First-principles data

We ran r²SCAN on intermetallic Sc₃IrCu₂Al₃ [P6̄2m, #189] and found that its interband ε2 (0.5 eV) is 91, its interband ε2 (0.75 eV) is 48, its interband ε2 (1 eV) is 33, its interband ε2 (1.25 eV) is 15, its interband ε2 (1.5 eV) is 13 and its interband ε2 (2 eV) is 17.
When silver bismuth tin selenide (Ag₃Bi₂SnSe₆) [C2/m, #12] is calculated with r²SCAN, the interband ε2 (0.5 eV) is 0.50, the interband ε2 (0.75 eV) is 18, the interband ε2 (1 eV) is 6.5, the interband ε2 (1.25 eV) is 5.7, the interband ε2 (1.5 eV) is 6.2 and the interband ε2 (2 eV) is 14.
When intermetallic TiCo₄Al [F4̄3m, #216] is calculated with r²SCAN, the interband ε2 (0.5 eV) is 110, the interband ε2 (0.75 eV) is 71, the interband ε2 (1 eV) is 48, the interband ε2 (1.25 eV) is 44, the interband ε2 (1.5 eV) is 34 and the interband ε2 (2 eV) is 23.
We ran r²SCAN on yttrium bismuth nitride (Y₄BiN₃) [P6₃/mmc, #194] and found that its interband ε2 (0.5 eV) is 34, its interband ε2 (0.75 eV) is 31, its interband ε2 (1 eV) is 21, its interband ε2 (1.25 eV) is 16, its interband ε2 (1.5 eV) is 13 and its interband ε2 (2 eV) is 4.0.
We ran r²SCAN on intermetallic ScNiIn₅ [P4/mmm, #123] and found that its interband ε2 (0.5 eV) is 37, its interband ε2 (0.75 eV) is 35, its interband ε2 (1 eV) is 34, its interband ε2 (1.25 eV) is 33, its interband ε2 (1.5 eV) is 34 and its interband ε2 (2 eV) is 30.
When CaCuSb2 [P4/nmm] is calculated with r²SCAN, the interband ε2 (0.5 eV) is 58, the interband ε2 (0.75 eV) is 41, the interband ε2 (1 eV) is 19, the interband ε2 (1.25 eV) is 9.4, the interband ε2 (1.5 eV) is 5.4 and the interband ε2 (2 eV) is 5.3.
We ran r²SCAN on Mg2PdZn2 [C2/c] and found that its interband ε2 (3 eV) is 8.9 and its interband ε2 (5 eV) is 3.4.
When LaBa₂TeO₆ [I4/m, #87] is calculated with r²SCAN, the interband ε2 (3 eV) is 0.96 and the interband ε2 (5 eV) is 0.53.
When intermetallic Mo₅Mn [Cmmm, #65] is calculated with r²SCAN, the interband ε2 (3 eV) is 25 and the interband ε2 (5 eV) is 17.
When intermetallic Ni₃PtGa₂ [Cmmm, #65] is calculated with r²SCAN, the interband ε2 (3 eV) is 10 and the interband ε2 (5 eV) is 8.8.
We ran r²SCAN on intermetallic Cu₅Sn [C2, #5] and found that its interband ε2 (3 eV) is 9.2 and its interband ε2 (5 eV) is 6.7.
We ran r²SCAN on intermetallic Pd₂AgZn₉ [P4/mmm, #123] and found that its interband ε2 (3 eV) is 8.6 and its interband ε2 (5 eV) is 5.4.
We ran r2SCAN+rVV10 on Cs2Y2Bi2S [I4/mmm] and found that its interband ε2 (0.5 eV) is 1.7, its interband ε2 (0.75 eV) is 2.9, its interband ε2 (1 eV) is 2.8, its interband ε2 (1.25 eV) is 3.0, its interband ε2 (1.5 eV) is 5.9 and its interband ε2 (2 eV) is 6.8.
We ran r²SCAN on YPd3Zn2 [P63/mmc] and found that its interband ε2 (0.5 eV) is 62, its interband ε2 (0.75 eV) is 69, its interband ε2 (1 eV) is 42, its interband ε2 (1.25 eV) is 21, its interband ε2 (1.5 eV) is 14 and its interband ε2 (2 eV) is 8.1.
When La4P2TeSe [P2/m] is calculated with r2SCAN+rVV10, the interband ε2 (0.5 eV) is 7.4, the interband ε2 (0.75 eV) is 10, the interband ε2 (1 eV) is 4.9, the interband ε2 (1.25 eV) is 2.1, the interband ε2 (1.5 eV) is 1.2 and the interband ε2 (2 eV) is 1.1.
When lutetium thallium carbide (Lu₂TlC) [P6₃/mmc, #194] is calculated with r²SCAN, the interband ε2 (0.5 eV) is 18, the interband ε2 (0.75 eV) is 19, the interband ε2 (1 eV) is 20, the interband ε2 (1.25 eV) is 17, the interband ε2 (1.5 eV) is 18 and the interband ε2 (2 eV) is 11.